{"formula": "Ni3Si", "sg": "Pm-3m", "case": "tin substituting for nickel (Sn_{Ni})", "xc": "r²SCAN", "partial charge on tin from Bader analysis [e]": 0.52, "μ(Sn) [μB]": 0, "trace of the relaxation volume tensor [Å^3]": 11.4, "d_min(Sn-Ni) [angstrom]": 2.49, "d_min(Sn-Si) [angstrom]": 2.69}
{"formula": "Cu", "sg": "Fm-3m", "case": "cleavage along a (111) plane doped with Sn at Cu sites, Γ_Sn = 2.01 nm⁻² (1 per 9 primitive 2D cells), cell charge q = 0, cut between atomic planes spaced by 2.06 Å, post-cleavage state with Sn on the geometry-optimized surface", "xc": "r²SCAN", "partial charge on tin from Bader analysis [e]": 0.24, "d_min(Sn-Cu) [angstrom]": 2.633, "height h_Sn above the highest host surface atom [angstrom]": 0.62}
{"formula": "Sn on Zr's site in amorphous ZrB2", "case": "mean over sites", "xc": "r²SCAN", "remark": "a learned potential made the glass", "atoms-in-molecules (AIM) charge on Sn [e]": 0.38, "atoms-in-molecules (AIM) volume of Sn [Å^3]": 18.6, "Sn magmom [μB]": 0, "distance from Sn to its nearest neighbor [angstrom]": 2.40}
{"formula": "TaN", "sg": "P-6m2", "case": "tin diffusion by exchange with a vacancy, substitutional on the N site, paired with V_N", "xc": "r²SCAN", "remark": "a structure wasn't relaxed in its final electronic state", "net Bader charge of the Sn atom in the transition state [e]": -0.75, "magnetic moment of Sn at the transition state [μB]": 0, "V_rel (saddle point) [Å^3]": 23.7, "minimum Sn-Ta distance at the transition state [angstrom]": 2.42, "minimum Sn-N distance at the transition state [angstrom]": 2.94}
{"formula": "bixbyite In2O3", "sg": "Ia-3", "case": "Mg on In's site next to Sn on In's site, charge 0, on the In site with 6 O at 2.13 to 2.23 Å and the In site with 6 O at 2.18 Å, atom: Sn with 6 O at 2.06 to 2.11 Å, part of the defect", "xc": "r²SCAN", "ground-state q_Bader(Sn) [e]": 2.49}
{"formula": "m-HfO2", "case": "lanthanum-tin pair (La_{Hf}–Sn_{Hf}), charge -1, atom: Sn with 6 O at 1.97 to 2.14 Å, part of the defect", "xc": "r²SCAN", "ground-state q_Bader(Sn) [e]": 2.55}
{"formula": "Sn_W in a-Ru46W28N26", "case": "site average", "xc": "r²SCAN", "remark": "a learned potential made the glass", "atoms-in-molecules (AIM) charge on Sn [e]": 1.03, "atoms-in-molecules (AIM) volume of Sn [Å^3]": 14.4, "Sn magmom [μB]": 0, "distance from Sn to its nearest neighbor [angstrom]": 2.16}
{"formula": "excess Sn atom in non-crystalline Ni55W45", "case": "inserted into the largest voids, then relaxed, average over sites", "xc": "r²SCAN", "remark": "a learned potential made the glass", "net Bader charge on Sn in the relaxed resting position [e]": 0.20, "Bader atomic volume of Sn in the relaxed resting position [Å^3]": 16.2, "local magnetic moment of Sn in the relaxed position [μB]": 0, "equilibrium distance between Sn and the closest atom [angstrom]": 2.50}